rVV10 gives tetragonal XeF₂ (I4/mmm) (at 8 gigapascals) (remark: without LO-TO splitting) a top zone-centre optical mode of 477 cm-1.
PET-MAD-S 1.6 (machine-learned potential) gives ZrTa2W8 (C2/m) (remark: without LO-TO splitting) a top zone-centre optical mode of 225 cm-1.
r²SCAN gives tetragonal Ru₆CoSi₇ (P4/mmm) (remark: without LO-TO splitting) a top zone-centre optical mode of 480 cm-1.
SevenNet-l3i5 (machine-learned potential) predicts that cubic TiSiO₄ (F4̄3m) (remark: without LO-TO splitting) has a top zone-centre optical mode of 1031 cm-1.
PET-OMat-S (machine-learned potential) gives monoclinic Hf₂IrAl₅ (C2/m) (remark: without LO-TO splitting) a top zone-centre optical mode of 363 cm-1.
CHGNet 0.3.0 (machine-learned potential) predicts that tetragonal ordered GaP₀.₅As₀.₅ (P4̄m2) (remark: without LO-TO splitting) has a top zone-centre optical mode of 226 cm-1.
CHGNet 0.3.0 (machine-learned potential) gives MnVO4 (Pmc21) (remark: without LO-TO splitting) a top zone-centre optical mode of 583 cm-1.
GGA-PBEsol gives orthorhombic Li₂SiO₃ (Cmc2₁) (+1.2% axial strain in the [010] direction) (remark: without LO-TO splitting) a top zone-centre optical mode of 1009 cm-1.
GGA-PBEsol gives orthorhombic LuZrSi₂ (Amm2) (remark: without LO-TO splitting) a top zone-centre optical mode of 374 cm-1.
HSE gives tetragonal HfCu₂Zn (P4/mmm) (with the lattice vectors of TiCu₂Zn) (remark: without LO-TO splitting) a top zone-centre optical mode of 234 cm-1.
EAM (force field) gives hexagonal Ti₃Co₂Au₃ (P6̄2m) (remark: without LO-TO splitting) a top zone-centre optical mode of 283 cm-1.
SevenNet-0 (machine-learned potential) predicts that tetragonal CuGa₂PSe₂ (I4̄m2) (remark: without LO-TO splitting) has a top zone-centre optical mode of 305 cm-1.
PET-MAD-S 1.6 (machine-learned potential) gives rhombohedral TiZr₂Rh₄Zn (R3̄m) (remark: without LO-TO splitting) a top zone-centre optical mode of 273 cm-1.
SevenNet-l3i5 (machine-learned potential) gives Sr2Ir4CuSb3 (P-4m2) (remark: without LO-TO splitting) a top zone-centre optical mode of 210 cm-1.
rVV10 predicts that triclinic C₁₀H₈Cl₂F₂N₂Pt (P1̄) (remark: without LO-TO splitting) has a top zone-centre optical mode of 3158 cm-1.
PET-OMat-S (machine-learned potential) gives Cu4TeSeS6 (P1) (remark: without LO-TO splitting) a top zone-centre optical mode of 332 cm-1.
GGA-PBEsol gives monoclinic K₂PdHg₂Cl₈ (C2/m) (remark: without LO-TO splitting) a top zone-centre optical mode of 343 cm-1.
PET-OMat-S+D3(BJ) (machine-learned potential) predicts that Cd3Mg3S2Te4 (Pm) (remark: without LO-TO splitting) has a top zone-centre optical mode of 360 cm-1.
SevenNet-0 (machine-learned potential) predicts that tetragonal CoPtNi₂Ge₂ (P4mm) (remark: without LO-TO splitting) has a top zone-centre optical mode of 296 cm-1.
PET-MAD-S 1.6 (machine-learned potential) predicts that trigonal PbMgS₂ (P3m1) (remark: without LO-TO splitting) has a top zone-centre optical mode of 328 cm-1.
GGA-PBEsol gives Al2TeO6 (P-31m) (remark: without LO-TO splitting) a top zone-centre optical mode of 749 cm-1.
PET-MAD-S 1.6 (machine-learned potential) gives monoclinic WAlS₄ (C2/m) (remark: without LO-TO splitting) a top zone-centre optical mode of 447 cm-1.
rVV10 predicts that monoclinic YTaS₄ (P2/m) (remark: without LO-TO splitting) has a top zone-centre optical mode of 339 cm-1.
MACE-MPA-0 (machine-learned potential) gives orthorhombic SrHfS₃ (Cmcm) (remark: without LO-TO splitting) a top zone-centre optical mode of 418 cm-1.
r²SCAN gives orthorhombic ordered Si₀.₅Ge₀.₂₅Sn₀.₂₅ (Pmm2) ((001) plane strained biaxially by +1.5%) (remark: without LO-TO splitting) a top zone-centre optical mode of 436 cm-1.
PET-OMat-S (machine-learned potential) predicts that tetragonal PtPdSi₂ (P4/mmm) (remark: without LO-TO splitting) has a top zone-centre optical mode of 199 cm-1.
r²SCAN+D3(BJ) gives triclinic C₃H₅NSe₂ (P1̄) (remark: without LO-TO splitting) a top zone-centre optical mode of 3216 cm-1.
PET-OMat-S (machine-learned potential) predicts that tetragonal K₅Co₂S₄Br (I4mm) (remark: without LO-TO splitting) has a top zone-centre optical mode of 283 cm-1.
PET-OMat-S (machine-learned potential) gives tetragonal CaMgFeGa₂ (P4/mmm) (remark: not the ground state; without LO-TO splitting) a top zone-centre optical mode of 422 cm-1.
PET-OMAD-S (machine-learned potential) predicts that rhombohedral Sc₃Zr₂N₄ (R3̄m) (remark: without LO-TO splitting) has a top zone-centre optical mode of 589 cm-1.
EAM (force field) gives triclinic Pt₄PdCo₇ (P1̄) (remark: without LO-TO splitting) a top zone-centre optical mode of 267 cm-1.
rigid-ion Morse (force field) predicts that tetragonal SrFe₂ZrO₆ (P4/mmm) (remark: without LO-TO splitting) has a top zone-centre optical mode of 885 cm-1.